Calculated properties

According to M08-HX, BiGaSb₂S₆ (R3m, rhombohedral) has a calculated band gap of 2.97 eV.

According to HSE, SnPbGe₄S₂Te₄ (Cm, monoclinic) (+1.5% (001) biaxial strain) has a longest distance from Sn to its first shell of neighbours of 2.715 Å and a strain normal to the (001) plane of -1.315 %.